Computed values

Within r²SCAN+rVV10, a single Ru atom adsorbed on a pseudomorphic Ni bilayer on Co(0001) (remark: not checked against measurements; the added element's arrangement is assumed) is found to have a lowest hopping diffusion barrier of 0.082 eV. an isolated Cu adatom on Ru(0001) whose top layer contains Pd at a fraction of 1/4 was studied in DFT-PBEsol (remark: not checked against measurements; the added element's arrangement is assumed), where its lowest hopping diffusion barrier equals 0.322 eV. Within RPBE, an Ir adatom on W(110) (remark: the same calculation in r2SCAN+rVV10 missed its lab check on barriers) is found to have a lowest hopping diffusion barrier of 0.829 eV. an isolated W adatom on Cu(111) whose top layer contains In at a fraction of 1/4 was studied in RPBE (remark: not checked against measurements; the adatom is metastable, as it's lower once it enters or rearranges the surface; functionals disagree on its spin; the added element's arrangement is assumed), where its lowest hopping diffusion barrier equals 0.594 eV and its E_a for exchange with a surface atom equals 0.630 eV. a single Cu adatom on Mo(110) with Au in a quarter of its top layer was studied in DFT-PBEsol (remark: not checked against measurements; the added element's arrangement is assumed), where its lowest hopping diffusion barrier equals 0.579 eV and its E_a for exchange with a surface atom equals 0.598 eV. a single Rh adatom on Rh(111) with a 3:1 Rh:W mixed surface layer was studied in RPBE (remark: not checked against measurements; the program warned about an electronic state; the added element's arrangement is assumed), where its lowest hopping diffusion barrier equals 1.019 eV. Within RPBE, an isolated Cu adatom on Ta(110) whose top layer contains Ti at a fraction of 1/4 (remark: not checked against measurements; the added element's arrangement is assumed) is found to have a lowest hopping diffusion barrier of 0.323 eV. a Co adatom on Ir(111) was studied in r²SCAN+rVV10 (remark: this method missed its lab check on barriers), where its lowest hopping diffusion barrier equals 0.214 eV. Within RPBE, a single aluminum atom on the clean, distorted (100) face of cubic TaN (remark: the same calculation in r2SCAN+rVV10 missed its lab check on barriers; a soft, vacancy-free slab, unlike the real crystal) is found to have a lowest hopping diffusion barrier of 0.672 eV and a hopping diffusion barrier E_hop along the next-easiest direction after the easiest of 0.718 eV. an individual Al adatom on the (110) face of aluminum was studied in r²SCAN+rVV10 (remark: this method missed its lab check on barriers), where its lowest hopping diffusion barrier equals 0.615 eV, its hopping diffusion barrier E_hop along the next-easiest direction after the easiest equals 0.988 eV and its E_a for exchange with a surface atom equals 0.651 eV. an individual platinum atom adsorbed on TiN(111) with a full oxygen adlayer continuing the nitrogen sublattice was studied in r²SCAN+rVV10 (remark: this method missed its lab check on barriers; the adatom is metastable, as it's lower once it enters or rearranges the surface; an idealized termination), where its lowest hopping diffusion barrier equals 0.329 eV. a single F adatom on graphene was studied in r²SCAN+rVV10 (remark: this method missed its lab check on barriers), where its lowest hopping diffusion barrier equals 0.308 eV.